Simulation summary

We ran rev-vdW-DF2//r2SCAN+rVV10 on the reaction PhSH → S* + C6H5* + H* (in which further bonds part too; PhSH = benzenethiol) on bare Mo(110) (1.12 nm² cell) (remark: not checked against measurements; other bonds change too) and found that its reaction energy with the products still adsorbed, referenced to the separated reactants is -5.97 eV. We ran r2SCAN+rVV10//rev-vdW-DF2 on the reaction Ti(CH3)CpCl2* → TiCpCl2* + CH3* on Al-terminated Al3Ti(110) (remark: this method puts whole depositions too far uphill; may include the slab's own magnetism) and found that its reaction energy with each species adsorbed separately is -0.82 eV. We ran RPBE//rev-vdW-DF2 on the reaction Si3H8* → SiH3SiHSiH3* + H* on Ru/Si-terminated CsCl-type RuSi(110) precovered with 1.2 dmbd per nm² (1.7 nm² cell, dmbd: 2,3-dimethylbutadiene) (remark: not checked against measurements; an adsorbate has partly split; it may split as it lands; a bond is so stretched that an adsorbate may be little more than its pieces; an adsorbed state may be short-lived) and found that its reaction energy with each species adsorbed separately is 0.50 eV. When the reaction InCl3(g) → InCl2* + Cl* (dissociative adsorption) at the two atoms of one dimer (bare Si and bare Si) on otherwise hydrogen-covered, 2×1-reconstructed (001) surface of silicon (2.36 nm² cell) is calculated with HSE06-D3(BJ)//r2SCAN+rVV10 with a ωB97M-V cluster correction (remark: not checked against measurements), the reaction energy relative to the separated reactants is -3.22 eV. When the reaction thiophene → C4H4S* (with its ring open) on clean W(110) (1.13 nm² cell) is calculated with rev-vdW-DF2//r2SCAN+rVV10 (remark: not checked against measurements), the reaction energy with the products still adsorbed, referenced to the separated reactants is -4.19 eV. When the reaction MoCl2* + H* → MoCl* + HCl* on Mo/Si-terminated tetragonal MoSi2(110) is calculated with optB88-vdW//rev-vdW-DF2 (remark: this method puts whole depositions too far uphill), the reaction energy with each species adsorbed separately is 1.75 eV. We ran r2SCAN+rVV10//rev-vdW-DF2 on HCl* → Cl* + H* on Si-terminated tetragonal WSi2(112) (remark: not checked against measurements) and found that its reaction energy with each species adsorbed separately is -2.06 eV. We ran r2SCAN+rVV10//rev-vdW-DF2 on CH3C(O)CCHC(CCH)CH(CH)CH2* + O* → CH3C(O)CCHC(CCH)CH(C)CH2* + OH* on Ru(10-15) (remark: not checked against measurements) and found that its reaction energy with each species adsorbed separately is 0.11 eV.